Computed values

With r2SCAN, we obtain for a free-standing 1.91 nm thick (110) film of OsAl (space group Pm-3m) (9 atomic layers, 300 K, current along [001]) (remark: not checked against measurements) a ballistic conductance divided by width (Gb/W) of 28.4 G₀/nm, a Sharvin conductance per unit area of 1.15 ×10¹⁵ S/m², an area-normalized ballistic conductance relative to bulk of 0.916 and a conductivity normalised by its bulk value at the same constant τ of 0.704.
With PBEsol on rescaled r2SCAN geometries, we obtain for a free-standing 2.94 nm thick (11-20) film of TaN (space group P-6m2) (20 atomic layers, 300 K, current along [1-100]) (remark: not checked against measurements) a ballistic conductance per unit width at E − EF = -0.2 eV of 5.11 G₀/nm, a ballistic conductance per unit width at E − EF = -0.1 eV of 4.65 G₀/nm, a ballistic conductance per unit width at E − EF = +0.1 eV of 4.38 G₀/nm and a ballistic conductance per unit width at E − EF = +0.2 eV of 4.89 G₀/nm.